First-principles data

[PET-MAD-S 1.6 (machine-learned potential)] ScInGa2O6 [R3], -1.5% biaxial strain in the (0001) plane: strain energy per atom = 6.557 meV/atom, mean in-plane normal stress in the tension-positive convention = -6.499 GPa
[PET-OMat-S (machine-learned potential)] CuPt-ordered In0.5Ga0.5Sb [R3m], -2% (0001) biaxial strain: strain energy per atom = 7.198 meV/atom, mean in-plane normal stress in the tension-positive convention = -1.775 GPa
[rigid-ion Morse (force field)] brookite titanium dioxide [Pbca], +1.5% (100) biaxial strain: strain energy per atom = 5.415 meV/atom, mean in-plane normal stress in the tension-positive convention = 5.185 GPa
[PBEsol] K2TaNbO6 [P4/mmm], +1% biaxial strain in the (001) plane: strain energy per atom = 3.397 meV/atom, mean in-plane normal stress in the tension-positive convention = 4.544 GPa